r2SCAN meta-GGA run on MgTl2SiTe2Se2 (C2) finished: average distance d_avg from Te to the 2 nearest atoms = 2.686 Å, average distance d_avg from Se to the 2 nearest atoms = 2.445 Å
r2SCAN meta-GGA run on Ba2PtAuAl4 intermetallic, (010) film, ca. 8 Å thick, in the ordered crystal's own setting finished: electron work function = 3.74 eV
HSE06 hybrid DFT run on (11-20)-oriented CdIn4As4Se surface (R3m), 4.3 Å thick finished: CBM depth below vacuum = 3.39 eV
r²SCAN+SOC run on Sc4Ga3Si (Pmm2), In substituting for Si, 1 in 4 (remark: doubtful: it includes the strain energy of another functional's geometry) finished: substitutional energy = 1.13 eV
HSE06 hybrid DFT run on Mg8Au3Sn2 (Cmmm), (110) surface, 7.6 Å film finished: calculated E_gap = 0.00 eV
HSE06 hybrid DFT run on Li2MoOF5 (Cm) finished: calculated energy separation between the highest filled and lowest empty states = 3.345 eV, largest single-site spin moment (m_max) = 0.936 μB
HSE06 hybrid DFT run on Sr3Ga2As4 (strontium gallium arsenide) (C2/c), sodium on the strontium site (Na_Sr) (6-fold site), 1 of 12 replaced finished: calculated max. energy gap near E_F = 1.265 eV, calculated energy separation between the highest filled and lowest empty states = 0.000 eV
DFT (PBEsol) run on Na2Cd2PBi (Cm) finished: spectral reflectance at 589 nm = 39.12 %, refractive index at 589 nm = 3.612, k at 589 nm = 1.569, refractive index at 193 nm = 0.705, k at 193 nm = 1.960
DD-RSH-CAM run on Rb2H2SeO2Cl4 (Cmc21), neutral H vacancy (site 1 of 2), 44-atom cell finished: calculated max. energy gap near E_F = 5.181 eV, calculated energy separation between the highest filled and lowest empty states = 5.181 eV, total spin magnetic moment of the cell = 1 μB, largest single-site spin moment (m_max) = 0.392 μB
r2SCAN meta-GGA run on Ti3SiCN (P-3m1), germanium on the carbon site (Ge_C), 1 of 8 replaced finished: density of states within about 0.4 eV of the Fermi energy = 0.369 states/eV per atom
AM05 run on Hf3Te (hafnium telluride) (I-4) finished: density of states within about 0.4 eV of the Fermi energy = 0.689 states/eV per atom
mBEEF run on Hf4S7Te (Pm), Bi substituting for Te, 1 in 4 (remark: doubtful: it includes the strain energy of another functional's geometry) finished: substitutional energy = 1.73 eV
DFT-LDA run on Pd12CuIn3 intermetallic (P4/mmm), tin on the indium site (Sn_In) (site 1 of 2), 1 of 6 replaced finished: density of states within about 0.4 eV of the Fermi energy = 0.789 states/eV per atom
BEEF-vdW run on Y8AuGe5 (yttrium gold germanide) (I-4), neutral gold-on-germanium antisite (Au_Ge) (site 1 of 2), 28-atom host supercell finished: density of states within about 0.4 eV of the Fermi energy = 0.728 states/eV per atom
r²SCAN+rVV10 run on orthorhombic La2CuO4, iron on the copper site (Fe_Cu), 1 of 4 replaced (remark: doubtful: it includes the strain energy of another functional's geometry) finished: substitutional energy = -1.41 eV
DFT-LDA run on ordered PdIn0.5Al0.5, (110) film, ≈9 Å thick, Al → Hf substitution at the outermost Al sites finished: electron work function = 4.42 eV
DFT (PBEsol) run on B8P6SbAs (Amm2) (remark: doubtful: it relaxed to a cell whose proportions differ from the given one's by over 8%) finished: volume per atom = 12.5 Å³ per atom
EAM (force field) run on Ta2Au intermetallic (P-1) (remark: doubtful: it relaxed to a cell whose proportions differ from the given one's by over 8%) finished: volume per atom = 18.4 Å³ per atom
r²SCAN+D3(BJ) run on Rb2LiTiCl6 (rubidium lithium titanium chloride) (P-3m1), neutral titanium self-interstitial (Ti_i), 30-atom host supercell finished: total spin magnetic moment of the cell = 5 μB, largest single-site spin moment (m_max) = 1.307 μB
vdW-DF3-opt2 run on Hf4CN3 (C2/m), neutral missing carbon atom (V_C), 48-atom host supercell finished: density of states within about 0.4 eV of the Fermi energy = 0.284 states/eV per atom
DFT (PBEsol) run on hexagonal Co2P, gold on the cobalt site (Au_Co) (4-fold site), 1 of 18 replaced finished: substitutional energy = 2.25 eV
PET-OMAD-S (machine-learned potential) run on Ba2TeSe (P4/mmm) finished: BaTe–BaSe mixing energy (Pm-3m endmembers as reference) = 31.93 meV per atom
DFT-LDA run on ordered Ta0.5Nb0.5W2 (P-1) finished: volume per atom = 15.9 Å³ per atom
MACE-MPA-0 (machine-learned potential) run on AgCu7 intermetallic (I4/mmm) finished: B_0 = 124 GPa
DFT (PBEsol) run on Sc2ZnGa intermetallic (P4/mmm), silicon on the gallium site (Si_Ga), 1 of 8 replaced finished: density of states within about 0.4 eV of the Fermi energy = 0.630 states/eV per atom
r2SCAN meta-GGA run on LaMnSbO6 (P312) finished: calculated E_gap = 2.65 eV
DFT (PBEsol) run on RuCo2Cu intermetallic (I-4m2) (remark: doubtful) finished: density of states within about 0.2 eV of the Fermi energy = 1.365 states/eV per atom, Fermi velocity averaged over the Fermi surface = 2.438 10⁵ m/s, spin polarisation near the Fermi level = 0.37 %, shear modulus (VRH average) = 114.3 GPa, E_Hill = 294.8 GPa, elastic constant C11 = 327.9 GPa
DFT (PBEsol) run on γ-TeO2 (P212121), P substituting for O (next to 1 Te), 6.25% P finished: total spin magnetic moment of the cell = 1 μB, largest single-site spin moment (m_max) = 0.470 μB
DFT (PBEsol) run on Y6In2NO (Fm-3m), neutral missing oxygen atom (V_O), 40-site supercell, all Δμ = 0 relative to the elemental phases finished: formation energy = 6.80 eV
HSE06 hybrid DFT run on Ca3Co4Ga2 intermetallic (C2/m), (001) surface, 7.7 Å thick finished: calculated E_gap = 0.00 eV
r²SCAN+SOC run on Zr3Pd2Zn7 (C2/m), Y substituting for Zr (15-fold site), 1 in 9 finished: density of states within about 0.4 eV of the Fermi energy = 0.735 states/eV per atom
SOGGA11 run on Nb2AlC MAX phase (P63/mmc), O substituting for C, 1 in 8 finished: density of states within about 0.4 eV of the Fermi energy = 0.395 states/eV per atom